Calculated properties

hexagonal YNi2Sb (space group P63/mmc) by r²SCAN → minimum Ni–Sb interatomic distance 2.57 Å, minimum Y–Ni interatomic distance 2.88 Å
tetragonal SCBO (SrCu2(BO3)2) (space group I4/mcm) by r²SCAN+U → minimum B–O interatomic distance 1.36 Å, minimum Cu–O interatomic distance 1.92 Å, minimum Sr–O interatomic distance 2.63 Å
CaMn5P3 (space group Cmcm) by r²SCAN → minimum Mn–P interatomic distance 2.33 Å, minimum Ca–P interatomic distance 3.02 Å
tetragonal La12AgAl3 (space group P4/mmm) by r²SCAN → minimum La–Al interatomic distance 3.47 Å, shortest La–La distance 3.48 Å, minimum La–Ag interatomic distance 3.53 Å
Sr2CoPtN (space group P4/mmm) by r²SCAN → minimum Co–N interatomic distance 1.78 Å, minimum Sr–N interatomic distance 2.67 Å, minimum Sr–Pt interatomic distance 3.20 Å
cubic Rb2TlAlF6 (space group Fm-3m) by r²SCAN → minimum Al–F interatomic distance 1.81 Å, minimum Tl–F interatomic distance 2.63 Å, minimum Rb–F interatomic distance 3.17 Å
orthorhombic MgAgAl (space group Amm2) by r²SCAN → minimum Ag–Al interatomic distance 2.61 Å, shortest Al–Al distance 2.61 Å, minimum Mg–Ag interatomic distance 3.02 Å
monoclinic CuTi2O2(PO4)2 (space group P21/c) by r²SCAN → minimum P–O interatomic distance 1.53 Å, minimum Ti–O interatomic distance 1.75 Å, minimum Cu–O interatomic distance 1.95 Å
orthorhombic Sc6NiPt5 (space group Cmmm) by r²SCAN → minimum Sc–Pt interatomic distance 2.76 Å, minimum Sc–Ni interatomic distance 2.80 Å
orthorhombic Sn3TeSe2 (space group Immm) by r²SCAN+rVV10 → minimum Sn–Se interatomic distance 2.99 Å, minimum Sn–Te interatomic distance 3.06 Å
monoclinic thionyl fluoride (SOF2) (space group P21/c) by r²SCAN+rVV10 → minimum S–O interatomic distance 1.43 Å, minimum S–F interatomic distance 1.60 Å
monoclinic La6Ge2PSe3 (space group C2/m) by r²SCAN+rVV10 → minimum La–Ge interatomic distance 3.00 Å, minimum La–P interatomic distance 3.01 Å, minimum La–Se interatomic distance 3.11 Å
TaCo4Zn3 (space group I4/mmm) by r²SCAN → minimum Co–Zn interatomic distance 2.49 Å, minimum Ta–Co interatomic distance 2.54 Å
orthorhombic RbTl2CaCl5 (space group Immm) by r²SCAN+rVV10 → minimum Ca–Cl interatomic distance 2.58 Å, minimum Tl–Cl interatomic distance 3.08 Å, minimum Rb–Cl interatomic distance 3.70 Å
benitoite-type BaTiGe3O9 by r²SCAN → minimum Ge–O interatomic distance 1.73 Å, minimum Ti–O interatomic distance 1.95 Å, minimum Ba–O interatomic distance 2.80 Å
Ba2Mg4AuGe3 (space group P-4m2) by r²SCAN → minimum Mg–Ge interatomic distance 2.69 Å, minimum Mg–Au interatomic distance 2.72 Å, minimum Ba–Au interatomic distance 3.58 Å
monoclinic Li4Ni3SnO8 (space group C2/m) by r²SCAN+U → minimum Ni–O interatomic distance 1.92 Å, minimum Sn–O interatomic distance 2.03 Å, minimum Li–O interatomic distance 2.04 Å
orthorhombic Sr3Cu (space group Pnma) by r²SCAN → minimum Sr–Cu interatomic distance 3.13 Å
triclinic CuAl6(PO4)4(OH)8·4H2O (space group P-1) by r²SCAN+U → minimum H–O interatomic distance 0.97 Å, minimum P–O interatomic distance 1.52 Å, minimum Al–O interatomic distance 1.81 Å, minimum Cu–O interatomic distance 1.90 Å
tetragonal LaRhPO (space group P4/nmm) by r²SCAN → minimum Rh–P interatomic distance 2.35 Å, minimum La–O interatomic distance 2.37 Å
orthorhombic LiTl2CuS2 (space group Ibam) by r²SCAN+rVV10 → minimum Cu–S interatomic distance 2.39 Å, minimum Li–S interatomic distance 2.41 Å, minimum Tl–S interatomic distance 3.08 Å
Th5Pa3N8 (space group R-3m) by r²SCAN → minimum Pa–N interatomic distance 2.43 Å, minimum Th–N interatomic distance 2.54 Å
rhombohedral CsZn2PuBr8 (space group R-3) by r²SCAN+U → minimum Zn–Br interatomic distance 2.32 Å, minimum Pu–Br interatomic distance 2.90 Å, minimum Cs–Br interatomic distance 3.97 Å
monoclinic Na2InUCl8 (space group P2/m) by r²SCAN+U → minimum In–Cl interatomic distance 2.47 Å, minimum U–Cl interatomic distance 2.71 Å, minimum Na–Cl interatomic distance 2.74 Å
orthorhombic ZrH2S (space group Pmmn) by r²SCAN → shortest H–H distance 2.05 Å, minimum Zr–H interatomic distance 2.11 Å, minimum Zr–S interatomic distance 2.61 Å
Cu7Zn4Ge (space group P-1) by r²SCAN → minimum Cu–Zn interatomic distance 2.53 Å, shortest Cu–Cu distance 2.55 Å, minimum Cu–Ge interatomic distance 2.56 Å
orthorhombic HfRhPdAu (space group Pmmm) by r²SCAN → minimum Hf–Rh interatomic distance 2.77 Å, minimum Pd–Au interatomic distance 2.77 Å
monoclinic BiCuSe3 (space group C2/m) by r²SCAN+rVV10 → shortest Se–Se distance 2.36 Å, minimum Cu–Se interatomic distance 2.37 Å, minimum Bi–Se interatomic distance 2.83 Å
monoclinic LaTiTe3 (space group C2/m) by r²SCAN+rVV10 → minimum Ti–Te interatomic distance 2.78 Å, minimum La–Te interatomic distance 3.22 Å
tetragonal MnRhPdGa (space group I-4m2) by r²SCAN → minimum Mn–Pd interatomic distance 2.65 Å, minimum Mn–Rh interatomic distance 2.65 Å, minimum Rh–Ga interatomic distance 2.65 Å
monoclinic Y4SnTe2Se (space group P2/m) by r²SCAN+rVV10 → minimum Y–Se interatomic distance 2.94 Å, minimum Y–Sn interatomic distance 2.97 Å, minimum Y–Te interatomic distance 3.10 Å
Nb3SeCl7 (space group P3m1) by r²SCAN+rVV10 → minimum Nb–Cl interatomic distance 2.42 Å, minimum Nb–Se interatomic distance 2.51 Å